{"compound": "L11 PtAg", "space_group": "R-3m", "method": "r2SCAN", "volumetric mass density [g/cm³]": 15.70, "cohesive energy per atom [eV per atom]": 4.36, "N(EF) [per eV per atom]": 0.39}
{"compound": "Zn₂GeSe₄", "space_group": "I-42m", "method": "derived from a calculation of masses (PBEsol's bands fitted to HSE06's, with spin-orbit coupling)", "limited density-of-states mass md for electrons with the HSE06 hybrid functional [m0]": 0.24}
{"compound": "PbO", "space_group": "P2₁3", "method": "r2SCAN+rVV10", "calculated bandgap [eV]": 2.56, "experiment": "PbO (litharge (α, tetragonal), P4/nmm): band gap 1.9 eV"}
{"compound": "RbInSb₂Te₄", "space_group": "R-3m", "method": "r2SCAN+rVV10", "net magnetic moment μ [Bohr magnetons per atom]": 0.00}
{"compound": "211 MAX phase Ta₂AlC", "method": "r2SCAN+rVV10", "highest Drude plasma frequency along any direction [eV]": 5.92, "largest minus smallest principal plasma frequency [eV]": 3.46}
{"compound": "Ni3GeTe2", "space_group": "P63/mmc", "method": "PBEsol", "volumetric mass density [g/cm³]": 7.88, "N(EF) [per eV per atom]": 0.64, "experiment": "density 7.89 g/cm³ (hexagonal, X-ray density)"}
{"compound": "LiIr₂B", "space_group": "Fm-3m", "method": "PBE", "charge-current spin polarization Pj (majority spin positive) [%]": 0.0}
{"compound": "AgSbI4", "space_group": "P2/m", "method": "r2SCAN+rVV10", "electron effective mass [m0]": 0.37}
{"compound": "ZnICl", "space_group": "P4₂/nmc", "system": "temperature: 300, bands: hse06, carriers: holes, doping: 19", "method": "perturbation theory (r2SCAN)", "electronic dielectric constant supplied to AMSET": 3.6}
{"compound": "gamma-SnF₂", "method": "r2SCAN+rVV10", "volumetric mass density [g/cm³]": 5.00, "decomposition energy (negative if stable) [meV/atom]": 9, "cohesive energy per atom [eV per atom]": 4.18, "experiment": "SnF2 (C2/c): density 4.85 g/cm³ (293 K), cohesive energy 3.81 eV per atom (heats of formation)"}
{"compound": "NbWB₂", "space_group": "Amm2", "method": "isotropic Eliashberg theory in PBEsol", "superconducting transition temperature from isotropic Eliashberg theory [K]": 2.6}
{"compound": "RbSbS2", "space_group": "C2/c", "method": "HSE06", "calculated bandgap [eV]": 2.50}
{"compound": "GdIrBeH₂", "space_group": "P6₃/mmc", "system": "element: H", "method": "a learned potential, harmonic, on a structure that the potential relaxed and DFT didn't", "minimum optical mode frequency at Γ from a machine-learning force field (MLFF, imaginary modes negative) [cm^-1]": 85, "MLIP highest zone-center phonon frequency without the non-analytical correction [cm^-1]": 1963, "lowest phonon frequency at cell-doubling wavevectors from a machine-learning potential (negative if imaginary) [cm^-1]": 48, "imaginary soft-mode frequency from an ML potential (most negative value, 0 if none) [cm^-1]": 0, "MLIP maximum phonon frequency [cm^-1]": 1963, "average vibrational frequency calculated with a machine-learned force field [cm^-1]": 615}
{"compound": "SrCaIBr₃", "space_group": "P2₁", "method": "r2SCAN+rVV10", "maximum electromechanical coupling coefficient k_t² [%]": 10.0, "piezoelectric charge coefficient d33 along the direction of its maximum [pC/N]": 15.5, "maximum longitudinal piezoelectric constant e33 [C/m2]": 0.63, "maximum effective transverse piezoelectric coefficient e31,f [C/m2]": 0.23, "g33,max [mV m/N]": 155.3, "maximum energy harvesting figure of merit e31,f²/ε [GPa]": 0.7}
{"compound": "CsInO2", "space_group": "I-42d", "method": "r2SCAN", "high-frequency dielectric constant ε∞": 3.53, "frequency of the lowest-lying optic mode at the zone centre [cm^-1]": 65, "ω_max(Γ) with LO–TO splitting [cm^-1]": 686}
{"compound": "Tl2HgBr4", "space_group": "P21", "method": "HSE06", "calculated bandgap [eV]": 3.06}
{"compound": "Ga2BAs2O8(AsO4)", "space_group": "I-4", "method": "HSE06", "calculated Eg (direct) [eV]": 5.85, "volumetric mass density [g/cm³]": 3.59, "decomposition energy (negative if stable) [meV/atom]": 26}
{"compound": "LiLu₃O₄", "space_group": "Pm-3m", "method": "r2SCAN", "net magnetic moment μ [Bohr magnetons per atom]": 0.00}
{"compound": "OsSb₂", "space_group": "Pnnm", "method": "r2SCAN", "electronic dielectric permittivity εel (r2SCAN meta-GGA)": 18.44}
{"compound": "Li₇Mg₄N₅", "space_group": "R-3m", "method": "r2SCAN", "average volume per atom [Å³/atom]": 10.4}
{"compound": "Na₂LiSbSe₃", "space_group": "Pna2₁", "method": "r2SCAN+rVV10", "heat of formation [eV per atom]": -0.97}
{"compound": "TiCoAs", "space_group": "Pnma", "method": "r2SCAN", "average volume per atom [Å³/atom]": 13.3}
{"compound": "SrMn₂Sb₂", "space_group": "P-3m1", "method": "r2SCAN", "maximum on-site magnetic moment [Bohr magnetons]": 4.26, "spontaneous magnetization [T]": 0.00, "energy of the lowest non-ferromagnetic order relative to the ferromagnetic state [meV per magnetic atom]": -220}
{"compound": "RbF", "space_group": "F-43m", "method": "r2SCAN", "heat of formation [eV per atom]": -2.75, "experiment": "RbF (Fm-3m): formation enthalpy -2.879 eV/atom (298 K)"}